Simulation summary

With CCSD(T)//PBE0-D3(BJ), we obtain for the gas-phase reaction La(NMe2)3 + NH3 → La(NH2)(NMe2)2 + HNMe2 (remark: not checked against measurements) a reaction enthalpy at 298 K of 4.7 kJ mol⁻¹.
With PW6B95-D3(BJ)//ωB97X-D3(BJ), we obtain for the gas-phase reaction Ru(cyclo[CHCHCHCHN])(EtCp) + Si(NH2)4 → Ru(NHSi(NH2)3)(EtCp) + cyclo[CHCHCHCHNH] (second reactant: a molecular model of an amino group; surface modeled: silicon nitride) (remark: not checked against measurements; the new group bends back onto the metal, which a surface may not allow) an enthalpy of reaction at 298 K of 108.9 kJ mol⁻¹.
With PBE0-D3(BJ)//ωB97X-D3(BJ), we obtain for MoOF4 + CO → MoF4 + CO2 (O transfer, gas phase) (remark: the same calculation in ωB97M-V missed its lab check on transition metals' reaction enthalpies) an enthalpy of reaction at 298 K of -5.8 kJ mol⁻¹.
With PBE0-D3(BJ)//ωB97X-D3(BJ), we obtain for the vapor-phase ligand metathesis of GeH4 with Zn(C2H5)2 giving GeH3CH2CH3 and ZnH(C2H5) (remark: not checked against measurements) an enthalpy of reaction at 298 K of -10.8 kJ mol⁻¹.
With ωB97M-V//PBE0-D3(BJ), we obtain for the gas-phase reaction SiI3OCH(CH2N(CH3)2)(CH3) → SiI2OCH(CH2N(CH3)2)(CH3) + I a reaction enthalpy at 298 K of 246.8 kJ mol⁻¹.
Calculations on the gas-phase reaction AlH2(CH3CH(CH3)O) → AlH3 + CH3C(CH3)O with PBE0-D3(BJ) (remark: the same calculation in ωB97M-V missed its lab check) yield a reaction enthalpy at 298 K of 187.1 kJ mol⁻¹ and a ΔrS(298 K, 1 bar) of 152 J/(mol K).
Calculations on the gas-phase reaction Si(CH3)3(OCH(CH2N(CH3)2)(CH3)) → CH3CHCHN(CH3)CH3 + Si(CH3)3(OH) with rev-vdW-DF2//PBE0-D3(BJ) (remark: not checked against measurements) yield a reaction enthalpy at 298 K of 29.7 kJ mol⁻¹.
With r2SCAN-D4//PBE0-D3(BJ), we obtain for the gas-phase reaction TaCl3 → TaCl2 + Cl (remark: a ground state's spin is unsure) a reaction enthalpy at 298 K of 469.9 kJ mol⁻¹.
Calculations on the vapor-phase ligand metathesis of NbBr5 with Si2H6 giving NbHBr4 and SiH3SiH2Br with ωB97M-V//ωB97X-D3(BJ) (remark: not checked against measurements) yield an enthalpy of reaction at 298 K of 0.8 kJ mol⁻¹, a free enthalpy of reaction ΔrG at 100 °C and 1 bar of -9.7 kJ mol⁻¹, a free enthalpy of reaction ΔrG at 200 °C and 1 bar of -12.3 kJ mol⁻¹, a free enthalpy of reaction ΔrG at 300 °C and 1 bar of -15.0 kJ mol⁻¹ and a free enthalpy of reaction ΔrG at 400 °C and 1 bar of -17.6 kJ mol⁻¹.
With r2SCAN-D4//ωB97X-D3(BJ), we obtain for the gas-phase abstraction Ir(acac)(cod) + H → Ir(CH3C(O)CHC(CH2)O)(cod) + H2 (acac: acetylacetonate, cod: 1,5-cyclooctadiene) (remark: the same calculation in ωB97M-V missed its lab check on transition metals' reaction enthalpies) an enthalpy of reaction at 298 K of -59.1 kJ mol⁻¹.
With ωB97M-V//ωB97X-D3(BJ), we obtain for the gas-phase ligand exchange SiCl4 + Zn(C2H5)2 → SiCl3CH2CH3 + Zn(C2H5)Cl (remark: not checked against measurements) an enthalpy of reaction at 298 K of -103.1 kJ mol⁻¹, a free enthalpy of reaction ΔrG at 100 °C and 1 bar of -106.8 kJ mol⁻¹, a free enthalpy of reaction ΔrG at 200 °C and 1 bar of -107.8 kJ mol⁻¹, a free enthalpy of reaction ΔrG at 300 °C and 1 bar of -108.8 kJ mol⁻¹ and a free enthalpy of reaction ΔrG at 400 °C and 1 bar of -109.8 kJ mol⁻¹.
With PBE0-D3(BJ), we obtain for the gas-phase reaction Al(OtBu)3 + NH3 → Al(NH2)(OtBu)2 + tBuOH (remark: not checked against measurements) a reaction enthalpy at 298 K of 48.1 kJ mol⁻¹ and an entropy change of the reaction at 298 K and 1 bar of 48 J/(mol K).
With ωB97M(2)//PBE0-D3(BJ), we obtain for the gas-phase reaction SiHMe3 + HF → SiHMe2F + CH4 a reaction enthalpy at 298 K of -146.2 kJ mol⁻¹.
With r2SCAN-D4//ωB97X-D3(BJ), we obtain for the gas-phase ligand exchange TiF4 + SiCl4 → TiClF3 + SiCl3F (remark: not checked against measurements) an enthalpy of reaction at 298 K of -26.9 kJ mol⁻¹.
Calculations on the gas-phase reaction InH2(OiPr) → InH2(OH) + propene with ωB97M-V//PBE0-D3(BJ) (remark: not checked against measurements) yield a reaction enthalpy at 298 K of 56.3 kJ mol⁻¹, a reaction Gibbs energy, ΔrG, at T = 298 K and p = 1 bar of 7 kJ mol⁻¹, a reaction Gibbs energy, ΔrG, at T = 500 K and p = 1 bar of -29 kJ mol⁻¹ and a reaction Gibbs energy, ΔrG, at T = 700 K and p = 1 bar of -63 kJ mol⁻¹.
Calculations on the gas-phase reaction Si(CH3)3(N(CH3)2) + SiH(OSiH3)3 → Si(CH3)3(Si(OSiH3)3) + HN(CH3)2 (second reactant: a molecular model of a hydride; surface modeled: silica) with r2SCAN-D4//ωB97X-D3(BJ) (remark: not checked against measurements) yield an enthalpy of reaction at 298 K of 65.4 kJ mol⁻¹.
Calculations on the gas-phase reaction SbH3 + NH3 → SbH2(NH2) + H2 with CCSD(T)//PBE0-D3(BJ) (remark: not checked against measurements) yield a reaction enthalpy at 298 K of 36.6 kJ mol⁻¹.
Calculations on the gas-phase oxidative addition Mo(CO)5 + SiH2Cl2 → MoH(SiHCl2)(CO)5 with r2SCAN-D4//ωB97X-D3(BJ) (remark: the same calculation in ωB97M-V missed its lab check on transition metals' reaction enthalpies; the bond is only partly broken in the product) yield an enthalpy of reaction at 298 K of -71.7 kJ mol⁻¹.
With r2SCAN-D4//PBE0-D3(BJ), we obtain for the gas-phase reaction CF3CHO → CF2CO + HF (remark: not checked against measurements) a reaction enthalpy at 298 K of 194.7 kJ mol⁻¹.
Calculations on the gas-phase reaction SiH3(CH2tBu) → SiH2 + neopentane with ωB97M-V//PBE0-D3(BJ) yield a reaction enthalpy at 298 K of 213.4 kJ mol⁻¹, a reaction Gibbs energy, ΔrG, at T = 298 K and p = 1 bar of 173 kJ mol⁻¹, a reaction Gibbs energy, ΔrG, at T = 500 K and p = 1 bar of 144 kJ mol⁻¹ and a reaction Gibbs energy, ΔrG, at T = 700 K and p = 1 bar of 116 kJ mol⁻¹.
Calculations on the gas-phase reaction Al(N(CH3)2)2(EtCp) → Al(N(CH3)2)2 + EtCp with ωB97M(2)//PBE0-D3(BJ) (remark: not checked against measurements) yield a reaction enthalpy at 298 K of 320.9 kJ mol⁻¹.
With CCSD(T)//ωB97X-D3(BJ), we obtain for the gas-phase insertion SiH2Cl2 + SiCl2 → SiHCl2SiHCl2 an enthalpy of reaction at 298 K of -131.5 kJ mol⁻¹.
Calculations on the gas-phase silylation reaction MoO2Cl2 + SiH4 → MoO2(SiH3)Cl + HCl with PBE0-D3(BJ)//ωB97X-D3(BJ) (remark: not checked against measurements; a species has a lower, rearranged form) yield an enthalpy of reaction at 298 K of 105.4 kJ mol⁻¹.
Calculations on the gas-phase oxygen transfer RhCp + N2O → RhOCp + N2 with PBE0-D3(BJ)//ωB97X-D3(BJ) (remark: the same calculation in ωB97M-V missed its lab check on transition metals' reaction enthalpies) yield an enthalpy of reaction at 298 K of -227.5 kJ mol⁻¹.